{"formula": "Al₃Te₄", "sg": "R-3m, No. 166", "xc": "r2SCAN+rVV10", "exfoliation energy [meV/Å²]": 17.0, "exfoliation energy [meV/atom]": 34, "layer states at Fermi level [per eV per atom]": 0.20, "layer work function [eV]": 4.80, "layer thickness between outermost nuclei [Å]": 9.91}
{"formula": "SrCuSbOSe₂", "sg": "P2₁/m, No. 11", "case": "vanadium substitutional on copper", "xc": "r2SCAN with HSE06 band edges", "remark": "further charges may be stable", "unpaired electrons (charge -4)": 4}
{"formula": "zinc-blende cadmium(II) selenide", "sg": "F-43m, No. 216", "case": "lithium substitutional on cadmium", "experiment": "CdSe (P63mc): defect level above the valence band 0.109 eV (for Li, acceptor)", "xc": "r2SCAN+rVV10 with HSE06 band edges", "transition level above valence band (0/-1) [eV]": 0.10, "transition level below conduction band (0/-1) [eV]": 1.43}
{"formula": "monoclinic zirconium(IV) oxide", "case": "niobium substitutional on zirconium paired with a carbon substitutional on oxygen", "xc": "HSE", "remark": "C_O–Nb_Zr(+7) may not be converged; C_O(+6) may not be converged", "binding energy (positive if they attract) (Fermi level at the host's own trapped hole's level) [eV]": -0.80}
{"formula": "Bi₈Se₉", "sg": "R-3m, No. 166", "case": "Mn as a dilute alloying solute", "xc": "r2SCAN+rVV10", "remark": "it replaces Bi", "heat of solution at saturation [eV]": 0.19, "change of volume [Å³ per solute atom]": -16.6, "solute moment [μB]": 4.4}
{"formula": "Ca4Si2O7F2", "sg": "P21/c", "case": "Al on Si's site, site 4e at 0.23 0.19 0.63", "xc": "r2SCAN with HSE06 band edges", "zero phonon line (electron capture at charge 0) [eV]": 5.11, "relaxation energy (electron capture at charge 0) [eV]": 1.46, "mean phonon energy (electron capture at charge 0) [meV]": 61, "lower bound on the Huang Rhys factor (electron capture at charge 0)": 24.1, "classical barrier to nonradiative capture (electron capture at charge 0) [eV]": 2.28, "emission peak if radiative (electron capture at charge 0) [eV]": 3.65}
{"formula": "diamond cubic elemental silicon", "sg": "Fd-3m, No. 227", "case": "nitrogen interstitial paired with germanium on a lattice site", "xc": "HSE", "net spin moment (charge +1) [μB]": 0, "net spin moment (charge 0) [μB]": 1, "net spin moment (charge -1) [μB]": 0}
{"formula": "ordered Cd₀.₁₂₅Zn₀.₈₇₅Se", "sg": "F-43m, No. 216", "case": "selenium interstitial migration, path: the easiest", "xc": "r2SCAN on a learned potential's paths", "migration barrier [eV]": 0.04}
{"formula": "ordered CdTe₀.₇₅S₀.₂₅", "sg": "Pmn2₁, No. 31", "case": "fluorine substitutional on sulfur", "xc": "r2SCAN+rVV10 with HSE06 band edges", "emission width at 300 K (hole capture at charge -1) [eV]": 0.35}
{"formula": "KTlO₂", "sg": "R-3m, No. 166", "case": "oxygen self-interstitial", "xc": "r2SCAN with HSE06 band edges", "zero phonon line (electron capture at charge +1) [eV]": 1.09, "relaxation energy (electron capture at charge +1) [eV]": 0.63}
{"formula": "Dy₄B₄O₁₁F₂", "sg": "C2/c, No. 15", "case": "(20-1) slab, BOF-terminated, with O beneath", "xc": "r²SCAN", "remark": "4f levels left out", "filled surface states above valence top [eV]": 0.62, "empty surface states below conduction bottom [eV]": 0.66, "tensile surface stress averaged over directions [N/m]": -0.5}
{"formula": "wurtzite zinc monoxide", "case": "silicon substitutional on zinc paired with a fluorine substitutional on oxygen", "xc": "HSE", "binding energy (positive if they attract) (F_O(+1) + Si_Zn(+2) → F_O–Si_Zn(+3)) [eV]": -1.40}
{"formula": "ordered Cd₀.₅Zn₀.₅Se", "sg": "Pnma, No. 62", "case": "(015) slab, Zn-terminated, with Se beneath, from the bulk band edges", "xc": "r2SCAN+rVV10", "electron affinity [eV]": 4.32}
{"formula": "PbFCl-type terbium oxide chloride", "case": "(001) slab, Cl-terminated, with Tb beneath, from the bulk band edges", "xc": "HSE", "remark": "4f levels left out", "electron affinity [eV]": 1.95}
{"formula": "InGaS3", "sg": "Cmc21", "case": "In vacancy, in the growth that favours it most", "xc": "r2SCAN+rVV10 with HSE06 band edges", "remark": "further charges may be stable", "formation energy with Fermi level at valence band top (charge -3) [eV]": 7.13}
{"formula": "LaPdIn5", "sg": "P4/mmm", "case": "(112) surface, ending in 2 In over LaPdIn", "xc": "r²SCAN", "outer atoms move out from slab middle (In) [Å]": 0.05}
{"formula": "divanadium pentoxide", "sg": "P1, No. 1", "xc": "r2SCAN+rVV10", "exfoliation energy [meV/Å²]": 18.6, "exfoliation energy [meV/atom]": 61, "layer step in vacuum level [eV]": 0.37, "layer thickness between outermost nuclei [Å]": 2.42}
{"formula": "zinc-blende ZnSe", "case": "phosphorus interstitial migration, charge state +1", "xc": "RPA+ on HSE06's orbitals", "remark": "this method missed its lab check", "migration barrier (in all three dimensions) [eV]": 0.86}
{"formula": "RuSi₂", "sg": "Cmce, No. 64", "case": "(001) slab, terminated by a half-occupied layer of Si, with 2 Ru beneath, from the bulk band edges", "xc": "r²SCAN", "ionization potential [eV]": 4.31}
{"formula": "beta-hafnium molybdate", "sg": "C2/c, No. 15", "case": "oxygen monovacancy, Wyckoff position 8f (0.13, 0.46, 0.66)", "xc": "r2SCAN with HSE06 band edges", "remark": "further charges may be stable", "unpaired electrons (charge +2)": 0.00, "unpaired electrons (charge +1)": 1}
{"formula": "VAuGa", "sg": "P4/nmm, No. 129", "case": "(101) slab, Ga-terminated, with V beneath", "xc": "r²SCAN", "tensile surface stress averaged over directions [N/m]": 1.6}
{"formula": "Ba₃Te₂O₉", "sg": "P6₃/mmc, No. 194", "case": "hydrogen interstitial", "xc": "DD-RSH-CAM", "transition level above valence band (+1/-1) [eV]": 4.56, "transition level below conduction band (+1/-1) [eV]": 1.75}
{"formula": "RuAsSe", "sg": "P21", "case": "O on Se's site, site 2a at 0.16 0.37 0.57", "xc": "r2SCAN with HSE06 band edges", "emission width at 300 K (hole capture at charge -1) [eV]": 0.31}
{"formula": "copper aluminium disulphide", "sg": "P-4m2, No. 115", "case": "nitrogen substitutional on sulfur", "xc": "r2SCAN with HSE06 band edges", "remark": "further charges may be stable", "unpaired electrons (charge 0)": 1, "unpaired electrons (charge -1)": 0.00}